Calculated properties

crystal	case	theory	remark	net growth per cycle (GPC) of Ru at 200 °C [atoms/nm²]
thermal atomic layer deposition of Ru on Ru(10-11) using Ru(EtCp)2 and H2O	doses: 10 Pa for 2 s then 100 Pa for 10 s, with 5 s purges	a mean-field microkinetic model on optB88-vdW//rev-vdW-DF2 (worse than guessing on published processes)	this model missed its lab check; the model has no sink for the precursor's carbon, so any that stays limits growth; no growth of Ru, with solid RuO2 favoured; that may be false, as this functional puts deposition too far uphill	0.00